formula; system; theory; remark; IR intensity per cell with the field normal to the surface [km/mol]
otherwise H-covered Si(110); band of the antisymmetric Si-H stretch of SiH2 bonded to C and Si (one mode per cell) at the reacting site before the step SiH2CH3* → SiH* + CH4(g) (at two bonded surface atoms (Si-SiH2CH3 and Si-H)), 1.3 nm² cell; r²SCAN+rVV10; "not checked against measurements; this method's intensities are noisy on Si and Ge, and weak ones by twofold or more"; 0.0
α-cristobalite SiO2(101) surface with 4.9 NH2/nm²; "band of the symmetric N-H stretch of weakly hydrogen-bonded NH2 bonded to Si (the lower in wavenumber of 2 such; one mode per cell) at the reacting site before the step N-H* + Hf(NEtMe)4 → N-Hf(NEtMe)3* + HNEtMe, 1.6 nm² cell"; rev-vdW-DF2; "not checked against measurements; one of several forms of this termination"; 4.2